Computed values

amorphous In-Ga-Zn-O (In:Ga:Zn = 1:4:1), Ga atom (neighbours O at 1.87, 1.93, 2.00, 2.00 and 2.02 Å; nearest metal Ga at 2.77 Å; 2.17 Å from the defect) at an O vacancy (charge +2; the missing O was bonded to 1 In and 2 Ga; nearest metals In at 1.8 Å, Ga at 2.2 Å, Ga at 2.5 Å, In at 3.2 Å and Ga at 3.5 Å) | HSE06 ΔSCF on r2SCAN geometries (remark: not checked against measurements; a learned potential made the glass; includes a lasting rearrangement of the glass; without the cell's charged background, about 0.2 eV higher per unit of positive charge) | Ga 2p XPS binding energy shift vs. the mean over Ga atoms in the defect-free film: 0.32 eV
rhombohedral LaAlO3 (space group R-3c), Ca migration by the interstitial mechanism, path: the lowest for long-range travel along one line, charge +2 | DFT-PBEsol (remark: rough, as the host's stress is far from linear; a rival form or path lies close; an unconfirmed saddle; not checked against measurements) | ΔP_min, lowest principal value of the transition-state elastic dipole tensor less the orientational average of the ground-state one (P > 0 for expansion): -11.5 eV | middle principal value of the elastic dipole difference between the transition state and the orientational average of the ground state, positive for expansion: -0.1 eV | ΔP_max, largest principal elastic dipole of the transition state after subtracting the orientation-averaged ground-state dipole (positive for dilatation of the crystal): 23.8 eV
In_i point defect near the interface of a-HfO2 on a-In3GaZn2O8, 2.3 Å into the amorphous In3GaZn2O8 from interface 1, bonded to 5 O at charge +3, bonded to 1 In + 4 O at charge +1 | hybrid DFT (HSE06) (remark: one site in one model; one charge is only metastable; the glass itself may hold the carrier; includes a wider rearrangement of the stack; this method missed its lab check; includes rebonding) | 1D configuration coordinate offset ΔQ, charge states +3/+1: 13.9 amu^½ Å
amorphous In-Ga mixed oxide with a molar In-to-Ga ratio of 3:1, O atom (bonded to 1 In and 2 Ga; 2.35 Å from the defect) at an O vacancy holding two H (charge +2; as one H on metal and a hydroxyl; the missing O was bonded to 2 In and 2 Ga; nearest metals Ga at 1.8 Å, In at 2.4 Å, Ga at 2.4 Å, In at 2.4 Å and Ga at 3.4 Å) | LAK on r2SCAN geometries (remark: such values missed their lab check; a learned potential made the glass; the sign means little, as η is near 1) | ¹⁷O quadrupolar coupling constant C_Q: -5.59 MHz
gaseous InMe(NEtMe), name: (ethylmethylamido)(methyl)indium | binary-encounter-Bethe (BEB) theory on G0W0 levels//ωB97X-D3(BJ) (remark: not checked against measurements) | ionization rate constant Kiz for Maxwellian electrons at Te = 2 eV: 1.1e-15 m³/s | ionization rate constant Kiz for Maxwellian electrons at Te = 3 eV: 6.4e-15 m³/s | ionization rate constant Kiz for Maxwellian electrons at Te = 5 eV: 3.3e-14 m³/s | ionization rate constant Kiz for Maxwellian electrons at Te = 10 eV: 1.5e-13 m³/s
Co (space group P63/mmc), in tension along [10-10], other stresses relaxed | DFT (r2SCAN) (remark: past the first instability in PBEsol) | tensile stress (true) at 16.2% extension: 21.5 GPa | tensile stress (true) at 16.9% extension: 21.8 GPa | tensile stress (true) at 17.5% extension: 22.2 GPa | tensile stress (true) at 20% extension: 23.4 GPa | tensile stress (true) at 22.5% extension: 23.8 GPa | tensile stress (true) at 25% extension: 23.5 GPa
Mn substituting for Co at the coincidence interface of Si-terminated CoSi2(111) with two sheets of graphene, one solute atom per 1.10 nm², matched at 3:7 surface cells, rotated by 10.9°, graphene strained by 0.1% and 0.1% | RPBE+D4 (remark: not checked against measurements; an idealized interface, with no sites tried inside the graphene) | E_seg,min (from a substitutional site in bulk CoSi2, negative if bound): -0.34 eV
amorphous In-Zn oxide (In:Zn = 5:1), In atom (bonded to 5 O; 2.81 Å from the defect) at interstitial H (charge -1; as H on metal; nearest metals In at 1.9 Å, In at 2.0 Å, In at 2.8 Å, Zn at 3.0 Å and In at 3.2 Å) | DFT (r2SCAN) (remark: not checked against measurements; a learned potential made the glass; usually not the lowest form at this charge; includes a lasting rearrangement of the glass; without the cell's charged background, about 0.2 eV higher per unit of positive charge; with the core hole its sign may differ) | initial-state In 1s binding energy relative to the average for indium in the defect-free film: 0.03 eV | defect-induced initial-state shift in the In 1s binding energy of the same atom: -0.03 eV
splitting of surface-bound MoO(OH)Br2 into surface-bound MoO2Br2 and one hydrogen adatom on the molybdenum/silicon-terminated (110) face of tetragonal MoSi2 | rev-vdW-DF2 | O-H bond length in the transition state (breaking bond): 1.46 Å | absolute value of the transition-state imaginary frequency, frozen slab: 1079 cm^-1 | net Bader charge of the adsorbate at the transition state: -1.30 e | zero-point energy correction to the forward activation energy: -0.18 eV
O2 interstitial in amorphous In-Zn oxide with a cation ratio of In:Zn = 1:1, Fermi level at the CBM, referenced to gas-phase O2 | hybrid DFT (HSE06) (remark: a learned potential made the glass; not checked against measurements, and a related check on crystals missed; without dispersion) | site-to-site spread (1σ) in formation energy next to voids for charge state 0: 0.38 eV
amorphous In-Zn mixed oxide with a molar In-to-Zn ratio of 2:1, O atom (of a hydroxyl; neighbours Zn at 2.02 Å (which has 4 O), Zn at 2.09 Å (4 O), In at 2.33 Å (6 O); H at 0.967 Å; 0.97 Å from the defect) at interstitial H (charge +1; as a hydroxyl; nearest metals Zn at 2.4 Å, Zn at 2.5 Å, Zn at 2.5 Å, In at 2.8 Å and Zn at 2.9 Å), broadening width 1 eV, energies corrected to reproduce the experimental peak in ZnO | r2SCAN with a full core hole (remark: such values missed their lab check; a learned potential made the glass) | X-ray absorption onset E_onset at the O K edge (0.25 Mb criterion): 532.83 eV | E_centroid (O K-edge XAS, 528–548 eV): 539.10 eV | energy position of peak 1 of 2 in the O K-edge X-ray absorption near-edge structure: 537.0 eV | O K-edge photoabsorption peak location (no. 2 of 2): 538.8 eV
HF-dosed hydroxylated m-ZrO2(001), 7.5 bridging OH/nm² before dosing and 3.7 HF/nm² adsorbed, removal of one surface atom as H2O(g), lateral cell area of 1.07 nm² | rev-vdW-DF2//r2SCAN+rVV10 (remark: not checked against measurements; an upper bound) | minimum removal energy over the sites sampled, any ligands coming from the surface: 1.08 eV